DFT results

r2SCAN run on tetragonal MnSrSi (P4/nmm) (remark: doubtful: it includes the strain energy of another functional's geometry) finished: heat of formation = -0.33 eV/atom
MACE-MPA-0+D3(BJ) (machine-learned potential) run on K3AsP2 (C2/c) finished: mean atomic volume = 32.4 Å3/atom